First-principles data

Formula & Symmetry & System & Method & Remark & Result \\
\hline
HfNb$_4$ & Fmmm, no. 69 & - & HSE06 & - & V/N 18.7 Å³/atom \\
MgCdS2 & R-3m & - & N12 & - & calculated band gap E$_g$ 1.40 eV \\
VRuGe & P-6m2, no. 187 & in the unit cell of NbRuGe & HSE12s & - & frequency of the lowest Γ-point optical mode (negative values denote imaginary frequencies) 22.98 cm^-1 \\
Li$_2$SiS$_3$ & Cc, no. 9 & - & DD-r2SCANH+SOC & - & calculated band gap E$_g$ 5.24 eV \\
Mg$_7$ZnO$_8$ & Cmmm, no. 65 & - & HSE06 & - & calculated minimum direct energy gap 5.965 eV \\
WTlOBr$_4$ & C2/m, no. 12 & - & LDA & - & near-Fermi-level density of states (DOS, window half-width ≈ 0.4 eV) 0.551 states/eV per atom \\
Sr$_4$P$_2$ClBr & P2/m, no. 10 & - & r2SCAN+D3(BJ)-ATM & - & calculated band gap E$_g$ 1.76 eV \\
AuF$_2$ & Cmce, no. 64 & uniaxial strain ∥ [001]: +2% & HSE06+D3(BJ) & without LO-TO splitting & maximum zone-center phonon frequency (no LO-TO splitting) 513 cm^-1 \\
Nb$_3$As & Pm-3n, no. 223 & - & HSE06 & doubtful & near-Fermi-level density of states (DOS, window half-width ≈ 0.2 eV) 0.305 states/eV per atom \\
Sr$_2$PbSnO$_6$ & P2$_1$/c, no. 14 & - & MACE-MPA-0 (machine-learned potential) & - & frequency of the lowest Γ-point optical mode (negative values denote imaginary frequencies) 72.93 cm^-1 \\
PdPt2Bi2 & R-3m & - & HISS & - & near-Fermi-level density of states (DOS, window half-width ≈ 0.2 eV) 0.317 states/eV per atom \\
Hf$_2$GeN$_4$ & I-42d, no. 122 & uniaxial strain ∥ [001]: -2.4% & r2SCAN & - & frequency of the lowest Γ-point optical mode (negative values denote imaginary frequencies) 82.56 cm^-1; one-third of the trace of the high-frequency dielectric tensor 6.933; orientationally averaged refractive index in the long-wavelength limit 2.633; extraordinary minus ordinary refractive index 0.075 \\